At the r2SCAN level, ZrOSe [P4/nmm] shows a mean Bader basin volume (Zr) of 11.3 Å³, a mean Bader basin volume (O) of 10.6 Å³ and a mean Bader basin volume (Se) of 23.2 Å³.
According to r²SCAN+rVV10, C₃H₅N₇O₅ [P2₁, monoclinic] has a mean Bader basin volume (C) of 6.7 Å³, a mean Bader basin volume (H) of 3.0 Å³, a mean Bader basin volume (O) of 15.3 Å³ and a mean Bader basin volume (N) of 11.0 Å³.
According to r²SCAN+rVV10, C₂₆H₃₈N₂ [P1̄, triclinic] has a mean Bader basin volume (C) of 9.3 Å³, a mean Bader basin volume (H) of 7.0 Å³ and a mean Bader basin volume (N) of 12.1 Å³.
At the r2SCAN level, Pt₂AgZn [R3̄m, rhombohedral] shows a mean Bader basin volume (Pt) of 17.6 Å³, a mean Bader basin volume (Ag) of 15.3 Å³ and a mean Bader basin volume (Zn) of 10.5 Å³.
According to r2SCAN, ScRh3B2 [P6/mmm] has a mean Bader basin volume (Sc) of 11.7 Å³, a mean Bader basin volume (Rh) of 16.3 Å³ and a mean Bader basin volume (B) of 7.3 Å³.
According to r²SCAN+rVV10, CuAuBi [P-3m1] has a mean Bader basin volume (Cu) of 11.8 Å³, a mean Bader basin volume (Au) of 21.6 Å³ and a mean Bader basin volume (Bi) of 28.5 Å³.
According to r²SCAN+rVV10, SrAl₂SnS₆ [C2/c, monoclinic] has a mean Bader basin volume (Sr) of 18.2 Å³, a mean Bader basin volume (Al) of 5.1 Å³, a mean Bader basin volume (Sn) of 15.8 Å³ and a mean Bader basin volume (S) of 30.2 Å³.
At the r2SCAN level, Sc₅ZrAl₂ [Pbam, orthorhombic] shows a mean Bader basin volume (Sc) of 15.2 Å³, a mean Bader basin volume (Zr) of 29.4 Å³ and a mean Bader basin volume (Al) of 33.8 Å³.
According to r2SCAN, Mn₆Ge₂N [P4̄m2, tetragonal] has a mean Bader basin volume (Mn) of 12.2 Å³, a mean Bader basin volume (Ge) of 20.2 Å³ and a mean Bader basin volume (N) of 9.9 Å³.
According to r2SCAN, TlTiHF₆ [P1, triclinic] has a mean Bader basin volume (Tl) of 29.1 Å³, a mean Bader basin volume (Ti) of 6.7 Å³, a mean Bader basin volume (H) of 0.8 Å³ and a mean Bader basin volume (F) of 15.9 Å³.
At the r2SCAN level, Pd4Zn2GaSn [P4/mmm] shows a mean Bader basin volume (Pd) of 17.1 Å³, a mean Bader basin volume (Zn) of 11.6 Å³, a mean Bader basin volume (Ga) of 12.2 Å³ and a mean Bader basin volume (Sn) of 16.7 Å³.
According to r2SCAN, ThFe₂SiC [Cmcm, orthorhombic] has a mean Bader basin volume (Th) of 19.5 Å³, a mean Bader basin volume (Fe) of 12.4 Å³, a mean Bader basin volume (Si) of 17.3 Å³ and a mean Bader basin volume (C) of 12.9 Å³.
At the r2SCAN level, InGa₁₄Bi [Amm2, orthorhombic] shows a mean Bader basin volume (In) of 24.2 Å³, a mean Bader basin volume (Ga) of 19.2 Å³ and a mean Bader basin volume (Bi) of 30.6 Å³.
At the r2SCAN level, Sr2ZrNbO6 [Fm-3m] shows a mean Bader basin volume (Sr) of 17.1 Å³, a mean Bader basin volume (Zr) of 10.0 Å³, a mean Bader basin volume (Nb) of 9.4 Å³ and a mean Bader basin volume (O) of 13.9 Å³.
According to r2SCAN, ZrTi2NiPd3As4 [Pm] has a mean Bader basin volume (Zr) of 13.5 Å³, a mean Bader basin volume (Ti) of 10.7 Å³, a mean Bader basin volume (Ni) of 13.3 Å³, a mean Bader basin volume (Pd) of 17.6 Å³ and a mean Bader basin volume (As) of 20.5 Å³.
At the r2SCAN level, Y₅RhZn₄ [P4/mmm, tetragonal] shows a mean Bader basin volume (Y) of 16.9 Å³, a mean Bader basin volume (Rh) of 28.1 Å³ and a mean Bader basin volume (Zn) of 27.0 Å³.
At the r2SCAN level, Ca3Ga2Ge3O12 [Ia-3d] shows a mean Bader basin volume (Ca) of 11.1 Å³, a mean Bader basin volume (Ga) of 6.9 Å³, a mean Bader basin volume (Ge) of 7.9 Å³ and a mean Bader basin volume (O) of 13.3 Å³.
According to r²SCAN+rVV10, C₁₀H₈N₂O₇P₂Sn₃ [P1̄, triclinic] has a mean Bader basin volume (N) of 14.1 Å³, a mean Bader basin volume (H) of 6.8 Å³, a mean Bader basin volume (Sn) of 25.4 Å³, a mean Bader basin volume (C) of 10.9 Å³, a mean Bader basin volume (P) of 3.3 Å³ and a mean Bader basin volume (O) of 16.2 Å³.
According to r2SCAN, CaPd2Sn3 [C2/m] has a mean Bader basin volume (Ca) of 15.4 Å³, a mean Bader basin volume (Pd) of 23.8 Å³ and a mean Bader basin volume (Sn) of 24.5 Å³.
According to r2SCAN, Mg₆Rh₅Ag [Cmmm, orthorhombic] has a mean Bader basin volume (Mg) of 5.3 Å³, a mean Bader basin volume (Rh) of 25.4 Å³ and a mean Bader basin volume (Ag) of 23.2 Å³.
At the r2SCAN level, La3Pd4As4 [Immm] shows a mean Bader basin volume (La) of 21.9 Å³, a mean Bader basin volume (Pd) of 20.3 Å³ and a mean Bader basin volume (As) of 21.8 Å³.
According to r2SCAN, lanthanum ytterbium oxide perovskite has a mean Bader basin volume (La) of 18.8 Å³, a mean Bader basin volume (Yb) of 11.9 Å³ and a mean Bader basin volume (O) of 14.4 Å³.
At the r²SCAN+rVV10 level, Sn4Bi3 [R-3m] shows a mean Bader basin volume (Sn) of 28.5 Å³ and a mean Bader basin volume (Bi) of 33.8 Å³.
According to r²SCAN+rVV10, C10H16N2O8Pd [P1] has a mean Bader basin volume (N) of 11.4 Å³, a mean Bader basin volume (H) of 4.5 Å³, a mean Bader basin volume (Pd) of 17.8 Å³, a mean Bader basin volume (C) of 6.5 Å³ and a mean Bader basin volume (O) of 15.6 Å³.